First-principles data

## charge-compensated Mg-doped tetragonal ZrO2 (P42/nmc) with Mg on 3.12% of cation sites and vacancies on 1.56% of O sites, Zr31MgO63 SQS supercell, one configuration, matched to the polar phase's (111) plane at +1% biaxial strain, own lowest-energy orientation
r²SCAN+rVV10 results
mean qB(Mg): 1.77 e
mean qB(Zr): 2.69 e
mean qB(O): -1.35 e

## alpha-aluminum oxide in R-3c, #167, aluminum-site vacancy (V_Al), ground-state configuration in each charge state
DD-r²SCAN results
remark: the supercell may bias an open shell's anisotropy; not checked against measurements
lowest principal value of the defect elastic dipole, q = -1, Fermi energy at the valence-band maximum (expansion positive): 5.1 eV
middle of the three eigenvalues of the elastic dipole P, charge state q = -1, Fermi level pinned at the VBM, P > 0 for expansion: 8.4 eV
highest principal component of the elastic dipole tensor, P_max (charge state -1, Fermi level at the valence band maximum, positive for expansion of the host): 10.8 eV

## PbTiO3 in its perovskite form, (001)-oriented film under -3% biaxial strain, space group P4mm, pseudocubic setting with a ≤ b
PBEsol results
remark: not checked against measurements; functionals give different forms of the perovskite cell; the cell is polar, so this may be a frozen ferroelectric's response
point-charge polarization with formal ionic charges: 62.8 μC cm⁻²

## low-density a-InGaZnO4 (ρ = 5.24 g/cm³), O atom (of a hydroxyl; neighbours Zn at 1.96 Å (which has 3 O), Zn at 2.16 Å (5 O), In at 2.22 Å (3 O); H at 0.984 Å; 0.98 Å from the defect) at interstitial H (charge -1; as a hydroxyl; nearest metals Zn at 2.3 Å, Zn at 2.6 Å, In at 2.9 Å, In at 3.0 Å and In at 3.3 Å)
HSE06 ΔSCF on r²SCAN geometries results
remark: a learned potential made the glass; metals trap two of the electrons, and in HSE06 such forms are almost never as stable as charge +1; without the cell's charged background, about 0.2 eV higher per unit of positive charge
O 1s XPS binding energy shift vs. the mean over O atoms in the defect-free film: 1.57 eV

## CH3CH(CH3)CH(CH3)CH3 adsorbate on Ru(10-11)
r²SCAN+rVV10//rev-vdW-DF2 results
remark: the same calculation in rev-vdW-DF2 missed its lab check
adsorption energy E_ads (negative = bound): -0.97 eV
reaction energy of formation from gaseous CH4 and gaseous H2: 2.62 eV

## amorphous Ga2O3, Ga atom (bonded to 5 O; 3.02 Å from the defect) at interstitial H (charge +1; as a hydroxyl; nearest metals Ga at 2.3 Å, Ga at 2.4 Å, Ga at 2.4 Å, Ga at 2.8 Å and Ga at 3.0 Å)
r2SCAN results
remark: such values missed their lab check; a learned potential made the glass; the sign means little, as η is near 1
⁷¹Ga quadrupolar coupling constant C_Q: 15.3 MHz
quadrupole asymmetry parameter η: 0.97

## pristine W(110), inhibitor layer of benzotriazole (bound by benzotriazole → C6H5N3*), A = 1.48 nm², θ = 0.7 molecules nm⁻²
r²SCAN+rVV10 results
remark: sensitive to the site
electron work function: 4.34 eV

## the gas-phase reaction ZnMe2(NH3) → ZnMe2 + NH3
a collision-limit estimate on r²SCAN-D4//PBE0-D3(BJ) results
remark: not checked against measurements
log10 of the upper-bound first-order rate constant (s⁻¹) in the high-pressure limit at 200 °C: 12.0
log10 of the upper-bound first-order rate constant (s⁻¹) in the high-pressure limit at 300 °C: 12.5
log10 of the upper-bound first-order rate constant (s⁻¹) in the high-pressure limit at 400 °C: 12.9

## NiAl in Pm-3m, step along [011] on the Al-ended (100) surface, unreconstructed, one layer high, from the vicinal (3 -1 1) surface with terraces 6.1 Å wide, lowest-energy edge termination in PBEsol at midway chemical potentials, whose least coordinated atom is Al with 7 neighbours, with 1 fewer Al atom per period than the crystal and its terraces would have
RPBE on rescaled PBEsol geometries results
remark: the same calculation in r2SCAN+rVV10 missed its lab check
step energy per repeat unit at the midpoint of the pure-element chemical potential limits: 195 meV
ledge energy per unit length at the centre of the chemical potential window set by the pure elements: 47.2 meV/Å
formation energy per step period at the chemical potential of elemental nickel: -450 meV
formation energy per step period at the chemical potential of elemental aluminum: 839 meV

## gaseous CH2ClBr, name: bromochloromethane
ωB97X-D3(BJ) results
distance from central C to ligand H: 1.085 angstrom
distance between the carbon and chlorine atoms: 1.759 angstrom
distance between the carbon and bromine atoms: 1.924 angstrom
angle between the C–Br and C–Cl bonds: 113 deg
angle between the C–Br and C–H bonds: 108 deg
angle between the C–Cl and C–H bonds: 109 deg

## reaction 2 Ru(dmbd)(CO)3(g) + 3 SiH4(g) → Ru2Si3(s) + 6 C2H2(g) + 6 CO(g) + 10 H2(g), dmbd: 2,3-dimethylbutadiene
CCSD(T) with measured sublimation enthalpies and rev-vdW-DF2's formation energy of the solid results
reaction enthalpy at 298 K: 13.21 eV

## In-Ga-Zn oxide (amorphous, 1:1:2 metal atomic ratio), O atom (bonded to 2 In and 2 Zn; 3.07 Å from the defect) at an O vacancy holding one H (charge +1; as H on metal; the missing O was bonded to 2 In and 2 Zn; nearest metals Zn at 1.9 Å, In at 2.1 Å, In at 2.5 Å, Zn at 3.0 Å and Ga at 3.4 Å)
r2SCAN results
remark: not checked against measurements; a learned potential made the glass; without the cell's charged background, about 0.2 eV higher per unit of positive charge; with the core hole its sign may differ
initial-state contribution to the O 1s binding energy shift from the average over O atoms in the defect-free film: 0.16 eV
initial-state O 1s core-level binding energy shift relative to the same atom in the defect-free structure: 0.10 eV